Simulation summary

Crystal & Method & Remark & Result \\
\hline
cubic Si (110) covered by orthorhombic PtO2 (100), lattice match 2 & r2SCAN+rVV10 & - & work of separation 4.41 J/m2; smallest cross-interface atomic separation 1.63 Å; interface dipole (ID) 1.88 eV \\
orthorhombic GeS (100) covered by tetragonal LuPO4 (100) & r2SCAN+rVV10 & - & work of separation 0.308 J/m2; smallest cross-interface atomic separation 2.82 Å; interface dipole (ID) 0.0434 eV \\
F-43m GaAs(110) on Cmcm Sr2Ta2O7(010) & r2SCAN+rVV10 & - & work of separation 0.769 J/m2; smallest cross-interface atomic separation 2.10 Å; interface dipole (ID) 1.51 eV \\
P63/mmc WB2(10-12) on Fm-3m TiN(100) & r2SCAN+rVV10 & - & work of separation 2.61 J/m2; smallest cross-interface atomic separation 2.07 Å; junction contact potential 1.92 eV \\
orthorhombic KCuO2 (010) covered by paraelectric BaAl2O4 (0001) & r2SCAN+rVV10 & - & work of separation 1.47 J/m2; smallest cross-interface atomic separation 1.89 Å; interface dipole (ID) 3.67 eV \\
P63/mmc NiSb(0001) on Fm-3m CaF2(111) & r2SCAN+rVV10 & this method failed a lab check: work of separation & work of separation 1.01 J/m2 \\
tetragonal AgGaSe2 (103) covered by 4H SiC (10-10) & r2SCAN+rVV10 & - & work of separation 1.91 J/m2; smallest cross-interface atomic separation 1.98 Å; interface dipole (ID) -0.553 eV \\
trigonal BeF2 (10-11) covered by CsCl-type PrCd (110) & r2SCAN+rVV10 & this method failed a lab check: work of separation & work of separation 0.784 J/m2 \\